Computed values

According to PBE0-D3(BJ) on r²SCAN+rVV10 geometries, one CH4 molecule in BPSG with an atomic ratio B:P:Si = 3:2:14 (modeled as Si28B6P4O75) (most favorable site in one cell, center to nearest glass atom 3.03 Å before insertion, shortest contact after insertion 2.47 Å for H–O) (remark: not checked against measurements; the glass is a bond-switching model) has a solution energy (from the free gas, negative if bound) of -0.29 eV.

According to RPBE on r²SCAN+rVV10 geometries, one Bi atom on substrate-free graphene with a hexagonal six-atom vacancy whose 6 undercoordinated edge atoms are exchanged for O (remark: the same calculation in r2SCAN+rVV10 missed its lab check; the top is a crossing of two electronic states) has an energy relative to the free atom (at the transition state for passing through) of 1.83 eV and an energy relative to an adatom on the pristine sheet (at the transition state for passing through) of 1.71 eV.